Tersoff (force field) run on Ge5Si7 [P3m1], +1% [1-100] uniaxial strain finished: V/N = 21.2 Å³ per atom